First-principles data

tausonite (STO), Ba incorporated on the Ti sublattice (BaTi); r²SCAN; net atomic charge of Ba from Bader analysis, defect charge state 0 1.48 e; net atomic charge of Ba from Bader analysis, defect charge state -2 1.46 e
zinc-blende CdS (F-43m), Ba on Cd's site; r²SCAN; net atomic charge of Ba from Bader analysis, defect charge state 0 1.45 e